Computed values

Task: estimate the MACE-MPA-0 (machine-learned potential) result for TiMn2Ga [P4/mmm].
Answer: elastic stiffness constant C44 99.60 GPa, Poisson's ratio (Voigt–Reuss–Hill average) 0.284, polycrystalline P-wave velocity 5.348 km s⁻¹, transverse acoustic velocity v_T in polycrystalline form 2.937 km s⁻¹ and Debye temperature Θ_D from the average sound velocity 409.8 K

Q: What does HSE give for Li2ZnGeS4 [Aem2] (remark: doubtful: it includes the strain energy of another functional's geometry)?
A: The energy relative to the ordered I-4 structure is 10.26 meV/atom.

Q: What does HSE give for Pd2Ni [I4/mmm] (AFM, alternating (001) planes) (remark: doubtful: it includes the strain energy of another functional's geometry)?
A: The energy with respect to the ferromagnetically initialized state is 37.22 meV per Ni atom.

Task: estimate the rev-vdW-DF2 result for Sn3Se2Te [P-3m1] (input structure in space group P3m1).
Answer: volume 29 A^3/atom

Q: What does GGA-PBEsol give for In5GaAlN7 [R3m] (-0.5% [0001] uniaxial strain)?
A: The strain energy E_s is 0.351 meV/atom and the σ (uniaxial, tension positive) is -1.777 GPa.

Task: estimate the GGA-PBEsol result for W6Ru7 [R-3m].
Answer: ρ 15.73 g/cc, nearest-neighbor distance averaged over all atoms 2.543 Å, lattice parameter a 5.006 Å, unit-cell edge length c 26.41 Å and mean first-shell distance ⟨R⟩ for the Ru site 2.684 Å

Q: What does DFT-LDA give for IrRhGe4 [P4/mmm] (remark: doubtful: it includes the strain energy of another functional's geometry)?
A: The formation energy per atom is -0.2 eV/atom.

Task: estimate the WC result for BaZnGe2O6 [R-3] (remark: doubtful).
Answer: hole effective mass m_h* harmonically averaged over directions 1.838 m₀